Computed values

compound  space group  system  method  remark  result
Aurivillius-phase strontium bismuth tantalate  Cmc2₁  Pt at the Ta position  G0W0@r2SCAN + r2SCAN relaxation energies  spin-orbit coupling matters here, and is left out; less sure for a partly filled d or f shell; a charge may not be stable; the host's gap is unsure; not converged with the cell's size; not checked against measurements  (0/−1) charge transition level above the VBM 1.06 eV
O vacancy near the interface of Hf₀.₅Zr₀.₅O₂/SiO₂ on Si(001)  -  0.6 Å into the amorphous SiO2 from interface 2, the first interface of SiO2 with Hf0.5Zr0.5O2, at a site bonded to 2 Si  HSE06  one site in one model; the carrier is trapped on other atoms nearby; not converged with the cell's size; this method missed its lab check  effective correlation energy U for defect charge q = +1 -2.81 eV
IGZO  P2/m  vacancy–N complex (Va_In–N_O), Ga and Zn ordered in rows, charge +1, C1 symmetry, atom: the defect's N, with 2 O as neighbours  r2SCAN  the defect has a further local mode, which wasn't calculated  Einstein wavenumber ν̃_E in the stiffest direction with the remaining atoms held fixed 825 1/cm; ν̃_E (intermediate-stiffness axis, all other atoms fixed) 646 1/cm; Einstein wavenumber along the softest principal axis (all other atoms fixed) 249 1/cm
the reaction SiH2I2* → SiHI2* + H* on Si-terminated MnP-type RhSi(011) (axes b < a < c) precovered with 8.8 Cl per nm²  -  1.58 nm² cell  optB88-vdW//rev-vdW-DF2  not checked against measurements  reaction energy relative to isolated adsorbed species, without coadsorbate interactions -0.85 eV